Computed values

formula & symmetry & functional & remark & formation energy [eV atom⁻¹] \\
\hline
LuPdAl & P$\bar{6}$2m & PBEsol & - & -0.87 \\
Pt4Ag5 & I4/mmm & PET-OMAD-S (machine-learned potential) & - & 0.05 \\
Ca$_3$Hg$_2$As$_3$P & Cm & HSE06 & - & -0.77 \\
Nb$_2$Cr$_3$Mo & R$\bar{3}$m & optB88-vdW & doubtful: it includes the strain energy of another functional's geometry & 0.03 \\
TiNbAl3Pt3 & Pmm2 & PBEsol & - & -0.66 \\
Pt4Se5STe2 & P1 & HSE06+D3(BJ) & doubtful: it includes the strain energy of another functional's geometry & -0.44 \\
HfZrMoZn & P4mm & r2SCAN & - & -0.19 \\
TaRu$_3$Ge$_2$ & P4/mmm & rev-vdW-DF2 & doubtful: it includes the strain energy of another functional's geometry & -0.19 \\
Sc4AgCu2Ga & R-3m & HSE06 & doubtful: it includes the strain energy of another functional's geometry & -0.39 \\
CaTiF6 & C2/m & PBEsol & - & -3.66 \\
Fr9BiSb2 & Immm & OFR2 & doubtful: it includes the strain energy of another functional's geometry & -0.36 \\
ScSeS & C2/m & LDA & doubtful: it includes the strain energy of another functional's geometry & -1.64 \\
Ba$_3$SrBi$_4$O$_{10}$ & Pmc2$_1$ & r2SCAN & - & -2.13 \\
CaMg2S3 & P-3m1 & N12 & - & -1.49 \\
RbInSeS & P2/m & rSCAN & doubtful: it includes the strain energy of another functional's geometry & -1.04 \\
NbRh$_2$Al$_3$ & P4/mmm & r2SCAN & - & -0.89 \\